{"compound": "hexagonal titanium diboride", "method": "DFT-r2SCAN", "remark": "doubtful", "Drude plasma energy (along c) [eV]": 3.520}
{"compound": "rhombohedral NbPdS2", "space_group": "R-3m", "method": "DFT-PBEsol", "remark": "doubtful", "Drude plasma energy (along c) [eV]": 2.113, "resistivity times mean free path, ρλ (along c) [10⁻¹⁶ Ω m²]": 58.41}
{"compound": "tetragonal HfPdNi2Ge2", "space_group": "P4mm", "system": "+3% equibiaxial strain in (001), other strain components zero", "method": "DFT-PBEsol", "remark": "doubtful", "Drude plasma energy (along c) [eV]": 2.715}
{"compound": "tetragonal Ti2NiGa", "space_group": "P4/mmm", "system": "keeping the Sc2NiGa lattice", "method": "DFT-r2SCAN", "remark": "doubtful: two programs disagree under PBEsol", "Drude plasma energy (along c) [eV]": 2.705}
{"compound": "hexagonal ScAgSn", "space_group": "P6_3mc", "method": "DFT-PBEsol", "remark": "doubtful", "Drude plasma energy (along c) [eV]": 1.474}
{"compound": "BaRh2Zn", "space_group": "R-3m", "method": "DFT-r2SCAN", "remark": "doubtful", "Drude plasma energy (along c) [eV]": 1.198}
{"compound": "tetragonal ZrMoGe2Sb2", "space_group": "P4mm", "method": "DFT-r2SCAN", "remark": "doubtful", "Drude plasma energy (along c) [eV]": 2.353, "resistivity times mean free path, ρλ (along c) [10⁻¹⁶ Ω m²]": 40.51}
{"compound": "Cu3Ag", "space_group": "I4/mmm", "system": "on the lattice of Pd3Ag", "method": "DFT-r2SCAN", "remark": "doubtful", "Drude plasma energy (along c) [eV]": 8.533}